DFT results

Ni5Fe3 (P4/mmm), at a pressure of 9 GPa by r²SCAN → average DOS within approximately ±0.2 eV of the Fermi level 0.579 states/eV per atom, spin polarization P close to the Fermi level -56.42 %, largest on-site spin moment 2.871 μB
hcp Al (P6_3/mmc), +1.6% axial strain in the [0001] direction by HSE06 → average DOS within approximately ±0.2 eV of the Fermi level 0.366 states/eV per atom, mean Fermi velocity ⟨vF⟩ 16.99 10⁵ m/s
In3Cu4Mn (P3m1), keeping the AgCu4In3 lattice by r²SCAN → average DOS within approximately ±0.2 eV of the Fermi level 0.363 states/eV per atom, spin polarization P close to the Fermi level -6.84 %, largest on-site spin moment 4.022 μB
AlVNi2 (Fm-3m) by PBEsol → average DOS within approximately ±0.2 eV of the Fermi level 0.963 states/eV per atom, mean Fermi velocity ⟨vF⟩ 2.316 10⁵ m/s
LiMgLa2Ir2Si4 (C222) by HSEsol → average DOS within approximately ±0.2 eV of the Fermi level 0.483 states/eV per atom
Al5NiPt2Co2 (Amm2), +2.4% axial strain in the [010] direction by SCAN+rVV10 → average DOS within approximately ±0.2 eV of the Fermi level 0.385 states/eV per atom, spin polarization P close to the Fermi level -6.66 %
Fe3Ta4 (P6/mmm) by AM05 → average DOS within approximately ±0.2 eV of the Fermi level 0.861 states/eV per atom, spin polarization P close to the Fermi level -2.14 %, largest on-site spin moment 1.526 μB
MnP-type NiSi, applied [001]–[010] shear of +4.5% by PBEsol → average DOS within approximately ±0.2 eV of the Fermi level 0.273 states/eV per atom, elastic strain energy 8.713 meV/atom, shear stress 5.171 GPa